Within r2SCAN, a substitutional lithium impurity at the zinc site paired with an oxygen vacancy defect (LiZn–VO) in indium gallium zinc oxide (InGaZnO4) (P2/m) (cation-ordered model, O sublattice site surrounded by 3 In + 1 Zn at 2.12 Å on average, spin moment 0 μB at charge +1 and 1 μB at charge 0, higher-energy local minimum at charge +1) (remark: one charge is never the lowest (negative U); one charge would lose its carrier to a band; this method missed its lab check) is found to have a (+1/0) CTL above the VBM of 1.82 eV and a (+1/0) CTL below the CBM of -0.02 eV. Within r²SCAN+rVV10, the reaction Ru(PhEt)(Et-chd) → Ru(PhEt)* + Et-chd (Ru(PhEt)(Et-chd) = (1-ethyl-1,4-cyclohexadiene)(ethylbenzene)ruthenium) on Cu2O(100) with 5.6 bridging OH per nm² (a model of copper's native oxide) (1.43 nm² cell) (remark: this method missed its lab check on barriers; a higher saddle may lie on the way; a lower path may exist; crowded by its periodic images) is found to have an Ea from the adsorbed state of 2.49 eV. Within HSE06, B on Si's site next to N on O's site in alpha-quartz SiO2 (P3221) (charge +1, spin 1/2, about C1 symmetry, nucleus: O with 1 B at 1.33 Å and 1 Si at 1.64 Å, 2.44 Å from the atom with the most spin) is found to have a smallest-magnitude principal value of the ¹⁷O hyperfine tensor of 0.31 MHz, an intermediate-magnitude principal value of the ¹⁷O hyperfine tensor of 0.37 MHz, a ¹⁷O HFC principal value Aii (greatest in magnitude) of -12.7 MHz and a core-polarisation term of the isotropic ¹⁷O HFCC of 3.34 MHz. Within rev-vdW-DF2, the reaction Mo(Cp)* + H* → Mo* + CpH* on Mo(321) (remark: the saddle is only one stage's, and another may be higher; DFT didn't follow the whole path) is found to have a d(Mo–C) at the transition state for the bond being cleaved of 2.51 Å, a length of the forming C-H bond in the transition state of 1.21 Å, an abs(ν_imag) at the TS, rigid slab of 418 cm⁻¹, a net Bader charge of the adsorbate at the transition state of -0.67 e and a ZPE correction to the forward barrier of 0.10 eV. Within HSE06-D3(BJ)//r²SCAN+rVV10 with a ωB97M-V cluster correction, the reaction H2O(g) → OH* + H* (dissociative adsorption) at the two atoms of one dimer (bare Si and bare Si) on H/Si(001)-(2×1), H-covered everywhere but the reaction site (surface supercell of 2.36 nm²) (remark: not checked against measurements) is found to have an energy of adsorption before reaction, with negative values for bound states of -0.82 eV and an energy of reaction, from isolated reactants to product of -2.83 eV. Within PBE0-D3(BJ)//ωB97X-D3(BJ), an intermediate minimum on the potential energy surface for the gas-phase ligand exchange MoI4 + AlCl3 → MoClI3 + AlCl2I (S = 1, with both the original and the newly formed bonds) (remark: not checked against measurements) is found to have an enthalpy relative to the separated reactants at 298 K of -73.9 kJ mol⁻¹. AlCpCl2 adsorbed on Al/Rh-terminated RhAl(110) was studied in r²SCAN+rVV10//rev-vdW-DF2 (remark: the same calculation in rev-vdW-DF2 missed its lab check on binding energies), where its ΔG of adsorption at 200 °C and a pressure of 10 Pa, harmonic adsorbate model equals -1.55 eV, its ΔG of adsorption at 300 °C and a pressure of 10 Pa, harmonic adsorbate model equals -1.25 eV and its ΔG of adsorption at 400 °C and a pressure of 10 Pa, harmonic adsorbate model equals -0.95 eV. Within r²SCAN on r²SCAN+rVV10 geometries, a C atom (bonded to H, 2 C and Ir; C-C 1.42 to 1.44 Å, C-Ir 2.28 Å; one of 2 alike) of gaseous (1,5-cyclooctadiene)(ethylcyclopentadienyl)iridium (Ir(EtCp)(cod)) (one molecule in free space) is found to have a net Bader charge of the carbon atom in the ground state of -0.14 e and a Bader charge on core-ionised C, counting the hole's positive charge of -1.22 e.